{"formula": "intermetallic Ni6CuAl5", "sg": "C2/m", "case": "Rh_Ni (next to 7 Al, 1 Cu and 6 Ni), 1 in 12", "xc": "HSEsol+SOC", "DOS within ~0.4 eV of EF [states/eV per atom]": 0.376}
{"formula": "Co5MoSi4 (cobalt molybdenum silicide)", "sg": "P4/mmm", "xc": "GGA-PBEsol", "DOS within ~0.4 eV of EF [states/eV per atom]": 0.688, "near-EF spin polarization [%]": -1.62, "highest spin moment of any atom [Bohr magnetons]": 0.494}